Simulation summary

Within ωB97M-V/C-PCM//B3LYP-D4, aqueous-phase Ge–O bond scission by F⁻ in the Ge(OH)F2-OSiH3 model cluster for the oxide of SiGe (microsolvated by 3 extra waters, 1 mol/L etchant, associative route) (remark: this method missed its lab check; in ωB97M-V/SMD it lies below a neighboring minimum, so is no barrier from that side) is found to have a Gibbs energy ΔG of transition state 2 (transfer of hydrogen) relative to the infinitely separated reactants at 25 °C of -23.7 kJ mol⁻¹ and a Gibbs free energy of the fourth transition state (H transfer) relative to the separated reactants at 25 °C of -12.1 kJ mol⁻¹.
Si-O bond breaking by HF2⁻(aq) in SiO2 modeled as a Si(OH)2F-OSiH3 cluster (microsolvated by 6 extra waters, 1 mol/L etchant, associative route) was studied in r²SCAN-D4/SMD//B3LYP-D4 (remark: this method missed its lab check; in ωB97M-V/SMD it lies below a neighboring minimum, so is no barrier from that side), where its Gibbs energy ΔG of transition state 2 (transfer of hydrogen) relative to the infinitely separated reactants at 25 °C equals 22.9 kJ mol⁻¹.
the aqueous cleavage of the Si-Si bond of SiF3-SiH2SiH3 (a cluster model of silicon) by OH⁻ (3 further explicit waters, etchant at 1 mol/L, associative path) was studied in LC-ωPBE-D3(BJ)/SMD//B3LYP-D4 (remark: this method missed its lab check; in ωB97M-V/SMD it lies below a neighboring minimum, so is no barrier from that side), where its Gibbs free energy of TS2 (2 H transfers) relative to the separated reactants at 25 °C equals 14.6 kJ mol⁻¹.
the aqueous cleavage of the B-O bond of BF2-OSi(OH)3 (a cluster model of borosilicate glass) by HO2⁻ (keeping its O-O bond) (microsolvated by 3 extra waters, 1 mol/L etchant, associative route) was studied in r²SCAN-D4/SMD//B3LYP-D4 (remark: this method missed its lab check; in ωB97M-V/SMD it lies below a neighboring minimum, so is no barrier from that side), where its Gibbs energy ΔG of transition state 2 (transfer of hydrogen) relative to the infinitely separated reactants at 25 °C equals -59.0 kJ mol⁻¹.
Within PBE0-D3(BJ)/SMD//B3LYP-D4, the aqueous cleavage of the Si-Si bond of SiF2-Si on an edge of a ten-atom cage cut from silicon and capped with H, as on a (100) face (a cluster model of silicon) by acid hydrolysis with H3O⁺ (microsolvated by 3 extra waters, 1 mol/L etchant, associative route) (remark: this method missed its lab check; in ωB97M-V/SMD it lies below a neighboring minimum, so is no barrier from that side; probably too high, as the hydronium must stay beside the bond) is found to have a Gibbs energy ΔG of transition state 2 (transfer of hydrogen) relative to the infinitely separated reactants at 25 °C of 78.6 kJ mol⁻¹ and a Gibbs free energy of the fourth transition state (H transfer) relative to the separated reactants at 25 °C of 113.1 kJ mol⁻¹.
Within PBE0-D3(BJ)/SMD//B3LYP-D4, the aqueous oxidation of the Si-Sb bond of SiH2(OH)-SbH2 (a cluster model of antimony-doped silicon) by H2O2 with F⁻ (3 extra explicit H2O, preassociated etchant at 1 mol/L, multistep oxidation) (remark: this method missed its lab check; the vibrations don't confirm a saddle) is found to have a free energy of the second transition state (Si–Sb bond breaking) relative to the isolated reactants at 25 °C of 61.2 kJ mol⁻¹.
the aqueous reaction of water with the SiCN model cluster SiF3-NHCH3 that breaks the Si–N bond (extra explicit H2O: 3, medium: pure water, mechanism: associative) was studied in r²SCAN-D4/SMD//B3LYP-D4 (remark: this method missed its lab check; a structure keeps a stray imaginary mode), where its Gibbs energy ΔG of transition state 2 (transfer of hydrogen) relative to the infinitely separated reactants at 25 °C equals 4.8 kJ mol⁻¹.
Si-O bond breaking by HF2⁻(aq) in SiO2 modeled as a Si(OSiH3)(OH)2-OSiH3 cluster (microsolvated by 6 extra waters, 1 mol/L etchant, associative route) was studied in ωB97M-V/SMD//B3LYP-D4 (remark: this method missed its lab check; in ωB97M-V/SMD it lies below a neighboring minimum, so is no barrier from that side), where its Gibbs energy ΔG of transition state 2 (transfer of hydrogen) relative to the infinitely separated reactants at 25 °C equals 36.6 kJ mol⁻¹.
the aqueous cleavage of the Ti-N bond of Ti(NH2)3-NHTi(NH2)3 (a cluster model of a nitrogen-rich nitride of Ti) by H2O2 (keeping its O-O bond) (3 further explicit waters, etchant at 1 mol/L, a path on which the metal first binds the new group) was studied in ωB97M-V/SMD//B3LYP-D4 (remark: this method missed its lab check; includes the metal's uptake of water; the metal may hold too few waters; forms with a further bridge, which can be much lower, were left out), where its Gibbs energy ΔG of transition state 2 (transfer of hydrogen) relative to the infinitely separated reactants at 25 °C equals -377.4 kJ mol⁻¹, its G_rel of the 3rd TS (Ti-O bond-forming step, T = 25 °C, zero at separated reactants) equals -395.4 kJ mol⁻¹ and its Gibbs free energy of the third intermediate (bond intact, new non-water ligand on the metal) relative to the separated reactants at 25 °C equals -469.0 kJ mol⁻¹.
Within ωB97M-V/C-PCM//B3LYP-D4, Ge-O bond breaking by HF2⁻(aq) in SiGe modeled as a Ge(SiH3)3-OH cluster (microsolvated by 3 extra waters, 1 mol/L etchant, associative route) (remark: this method missed its lab check; no saddle was found, so a constrained structure stands in for it) is found to have a free energy of the second transition state (Ge–O bond breaking) relative to the isolated reactants at 25 °C of 34.7 kJ mol⁻¹.
the aqueous cleavage of the Sn-O bond of Sn(OH)3-OSn(OH)2CH3 (a cluster model of a tin-oxo resist) by H2O2 (keeping its O-O bond) (3 additional explicit waters, etchant concentration 1 mol/L, via initial coordination of the entering group to the metal) was studied in r²SCAN-D4/SMD//B3LYP-D4 (remark: this method missed its lab check; in ωB97M-V/SMD it lies below a neighboring minimum, so is no barrier from that side; includes the metal's uptake of water; the metal may hold too few waters; forms with a further bridge, which can be much lower, were left out), where its Gibbs energy ΔG of transition state 2 (transfer of hydrogen) relative to the infinitely separated reactants at 25 °C equals -67.8 kJ mol⁻¹.